Simulation summary

r2SCAN+rVV10 predicts that MAB phase manganese aluminum boride (substrate: Mg(0001)) has a strain at the best simple match to Mg(0001) of 7.3 % and a smallest cell that fits Mg(0001) within 2% of 105 Å².